Within r2SCAN molecular dynamics, the recoil ejection of N from the surface of initially bare Cu(111), then modified (added N: 13.7 per nm²) (kick along the outward normal to the N atom, which has 4 N-Cu bonds to the surface and is outermost, 0.66 nm² cell at 0 K, one trajectory after a recoil of 6.271 eV) (remark: may be off, as the trajectory didn't conserve energy well) is found to have a maximum restoring force on the N atom of 3.88 eV/Å, a N height change z − z0 at the peak restoring force of 0.71 angstrom, an ejection angle from the surface normal as the N clears the surface of 25 deg, an E∥ of N as it clears the surface of 0.07 eV, a kinetic energy in the slab upon escape of the nitrogen atom of 0.49 eV and a maximum atomic displacement in the slab as the N atom clears the surface of 0.46 angstrom.